Simulation summary

[r2SCAN+U] MnBO₃ (C2/c): rigidity modulus = 75.7 GPa, Young modulus = 196 GPa
[r2SCAN] GdCo₃B₂ (P6/mmm): rigidity modulus = 137 GPa, Young modulus = 337 GPa
[r2SCAN] PtAuSn₃Sb₃ (P1̄): rigidity modulus = 41 GPa, Young modulus = 104 GPa
[r2SCAN] sodium lutetium tetrafluoride (P4/mmm): rigidity modulus = 41.9 GPa, Young modulus = 107 GPa
[r2SCAN] zircon-type cerium(IV) orthosilicate: rigidity modulus = 62 GPa, Young modulus = 165 GPa
[r2SCAN] Eu2MgH6 (P-3m1): rigidity modulus = 43 GPa, Young modulus = 101 GPa
[r2SCAN] Ti3Pd3BeSi2 (P-62m): rigidity modulus = 92 GPa, Young modulus = 234 GPa
[r2SCAN+rVV10] Be₂I₃Cl (C2): rigidity modulus = 12 GPa, Young modulus = 28 GPa
[r2SCAN] ThNiAl (P6̄2m): rigidity modulus = 49 GPa, Young modulus = 128 GPa
[r2SCAN] beta-CeZnPO: rigidity modulus = 56 GPa, Young modulus = 141 GPa
[r2SCAN] LiLuZnAs₂ (P3m1): rigidity modulus = 53 GPa, Young modulus = 129 GPa
[r2SCAN] aluminum(III) oxide (Cmc2₁): rigidity modulus = 48 GPa, Young modulus = 123 GPa [experimental value: Al2O3 (R-3c): shear modulus 160 GPa (ceramic, density 3.9 g/cm3), Young's modulus 379 GPa (ceramic, 99.5% alumina)]
[PBE] CeIr₂Si₂ (I4/mmm): rigidity modulus = 108.6 GPa, Young modulus = 268 GPa
[r2SCAN+rVV10] Na2GeTeO6 (R3): rigidity modulus = 51 GPa, Young modulus = 131 GPa
[r2SCAN+rVV10] K₂MnBr₆ (Fm3̄m): rigidity modulus = 10 GPa, Young modulus = 25 GPa
[r2SCAN] lithium indium disulfide (Pna2₁): rigidity modulus = 17.7 GPa, Young modulus = 46 GPa